First-principles data

[PBEsol on r2SCAN geometries] NbN (space group P6̄m2, no. 187), Ru diffusion via vacancies, on Nb's site, paired with a vacancy of Nb (remark: not checked against measurements; activation energies built on it missed their lab check): migration barrier (within the (001) plane) = 3.28 eV, upper bound on the migration barrier (in all three dimensions) = 4.02 eV, top of the highest hop in which the guest moves (above the lowest guest-vacancy pair) = 3.18 eV
[r2SCAN meta-GGA] cubic diamond (C), Liᵢ migration, path: the lowest for long-range travel, charge +1: migration barrier = 1.90 eV
[GGA-PBEsol] the Si vacancy on Ni/Si-terminated L12 Ni3Si(100), top atoms shifted to the lowest form found in the cut's own cell (remark: the same calculation in r2SCAN missed its lab check on pure metals' adatoms; uses lower magnetic states in which it wasn't relaxed): migration barrier = 1.27 eV, activation energy of diffusion, formation plus migration (stoichiometric crystal at 300 °C) = 2.13 eV
[r2SCAN meta-GGA] Al (space group Fm-3m), Si migration by the vacancy mechanism, path: the lowest for long-range travel, on Al's site, paired with a vacancy of Al: migration barrier = 0.70 eV
[RPBE on r2SCAN geometries] Rh (space group Fm-3m), Cu migration by the vacancy mechanism, on Rh's site, paired with a vacancy of Rh (remark: not checked against measurements): migration barrier (in all three dimensions) = 1.54 eV, top of the highest hop in which the guest moves (above the lowest guest-vacancy pair) = 0.86 eV, solute-vacancy binding energy (positive if they attract) = 0.04 eV
[HSE06 hybrid DFT] diamond cubic Si (space group Fd3̄m, no. 227), interstitial vanadium diffusion, path: the lowest for long-range travel, charge +2: migration barrier = 1.56 eV
[GGA-PBEsol] aluminum interstitial migrating along the Σ5 (210)[001] symmetric tilt boundary in a bicrystal of CsCl-type NiAl (remark: not checked against measurements): migration barrier (along [001]) = 0.96 eV
[optB86b-vdW on r2SCAN geometries] TaSi₂ (space group P6₂22, no. 180), Ag diffusion via vacancies, on Ta's site, paired with a vacancy of Ta (remark: not checked against measurements; an upper bound; a lower path may be missing; activation energies built on it missed their lab check): migration barrier (in all three dimensions) = 5.35 eV, top of the highest hop in which the guest moves (above the lowest guest-vacancy pair) = 3.76 eV
[r2SCAN meta-GGA] wurtzite BeO, Pᵢ migration, path: the lowest for long-range travel, charge -1 (remark: not checked against measurements): migration barrier = 1.05 eV
[RPBE] Al vacancy on Al/Y-terminated C15 Al2Y(110), ideal cut, lowest-energy termination (remark: the same calculation in r2SCAN missed its lab check on pure metals' adatoms; its lowest form is Y vacancy plus Y on Al's site; a lower path may exist; uses lower magnetic states in which it wasn't relaxed; this ideal face wouldn't be stable in equilibrium): migration barrier (across [-110]) = 3.51 eV, activation energy of diffusion, formation plus migration (across [-110], stoichiometric crystal at 300 °C) = 3.99 eV, migration barrier counted from the lowest metastable state on its path (across [-110]) = 3.23 eV
[RPBE on r2SCAN geometries] Ta₂AlC (space group P6₃/mmc, no. 194), Cu diffusion via vacancies, on Al's site, paired with a vacancy of Al (remark: not checked against measurements; activation energies built on it missed their lab check): migration barrier (within the (001) plane) = 0.65 eV, top of the highest hop in which the guest moves (above the lowest guest-vacancy pair) = 0.56 eV
[HSE06 on r2SCAN geometries] TiB₂ (space group P6/mmm, no. 191), Wᵢ migration (remark: not checked against measurements; a hybrid on so coarse a k-mesh is unreliable in a metal): migration barrier (within the (001) plane) = 1.77 eV
[GGA-PBEsol] CaSi (space group Cmcm, no. 63), paired Ca and Si vacancies (remark: the same calculation in r2SCAN missed its lab check on diffusion in compounds): migration barrier (along c) = 1.11 eV, activation energy of diffusion, formation plus migration (along c, stoichiometric crystal at 300 °C) = 3.62 eV
[PBEsol on r2SCAN geometries] NiSi (space group Pnma, no. 62), Mg diffusion via vacancies, on Si's site, paired with a vacancy of Si, axes b < a < c (remark: not checked against measurements; an upper bound; activation energies built on it missed their lab check): migration barrier (along [010]) = 1.49 eV, upper bound on the migration barrier (in all three dimensions) = 1.95 eV, top of the highest hop in which the guest moves (above the lowest guest-vacancy pair) = 0.34 eV
[RPBE] TiSi2 (space group Cmcm), Ti-Si divacancy (remark: the same calculation in r2SCAN missed its lab check on diffusion in compounds; a lower path may exist): migration barrier (along a) = 1.97 eV, activation energy of diffusion, formation plus migration (along a, stoichiometric crystal at 300 °C) = 3.78 eV, migration barrier (along b) = 2.81 eV, activation energy of diffusion, formation plus migration (along b, stoichiometric crystal at 300 °C) = 4.61 eV, migration barrier (along c) = 1.98 eV, activation energy of diffusion, formation plus migration (along c, stoichiometric crystal at 300 °C) = 3.79 eV
[DD-r2SCAN] alpha-Al2O3 (space group R-3c), F migration by the interstitial mechanism, path: the lowest for long-range travel within one plane, charge +1 (remark: not checked against measurements): migration barrier = 2.66 eV
[RPBE] Ta (space group Im3̄m, no. 229), Bᵢ migration, path: the lowest for long-range travel: migration barrier = 1.04 eV
[r2SCAN meta-GGA] LiAl (space group Fd-3m), interstitial Li (remark: this method missed its lab check on diffusion in compounds): migration barrier = 0.14 eV
[PBEsol on r2SCAN geometries] W (space group Pm3̄n, no. 223), Co diffusion via vacancies, on W's site, paired with a vacancy of W (remark: not checked against measurements): migration barrier (along [001]) = 2.86 eV, upper bound on the migration barrier (in all three dimensions) = 2.93 eV, top of the highest hop in which the guest moves (above the lowest guest-vacancy pair) = 2.50 eV, solute-vacancy binding energy (positive if they attract) = 0.07 eV
[GGA-PBEsol] β-Ga₂O₃, Caᵢ migration, path: the lowest for long-range travel along one line, charge +2 (remark: not checked against measurements): migration barrier = 0.74 eV
[r2SCAN meta-GGA] TaN (space group P6̄m2, no. 187), Wᵢ migration (remark: not checked against measurements): migration barrier (within the (001) plane) = 1.91 eV, upper bound on the migration barrier (in all three dimensions) = 2.82 eV, solution energy at the highest saddle (against bulk W) = 16.53 eV
[GGA-PBEsol] wurtzite AlN, migration of the Sn_Al–V_Al pair, path: the lowest for long-range travel within one plane, charge -2 (remark: not checked against measurements): migration barrier = 2.50 eV
[DD-r2SCAN] Cu2O (space group Pn-3m), Li migration by the interstitial mechanism, path: the lowest for long-range travel, charge +1 (remark: not checked against measurements): migration barrier = 0.03 eV, migration volume (positive if pressure raises the barrier) = 2.0 Å³, slope of the migration barrier with tensile biaxial strain in the (001) plane (minimum over orientations) = -11 meV/%, slope of the migration barrier with tensile biaxial strain in the (001) plane (maximum over orientations) = 8 meV/%, slope of the migration barrier with tensile strain under uniaxial stress along [110] (minimum over orientations) = -21 meV/%, slope of the migration barrier with tensile strain under uniaxial stress along [110] (maximum over orientations) = 15 meV/%
[GGA-PBEsol] Zr₂Si (space group I4/mcm, no. 140), paired Zr and Si vacancies (remark: the same calculation in r2SCAN missed its lab check on diffusion in compounds; its lowest form is 2 × Si vacancy plus Si on Zr's site; a lower path may exist): migration barrier (in the basal plane) = 1.59 eV, activation energy of diffusion, formation plus migration (in the basal plane, stoichiometric crystal at 300 °C) = 7.14 eV, migration barrier counted from the lowest metastable state on its path (in the basal plane) = 1.36 eV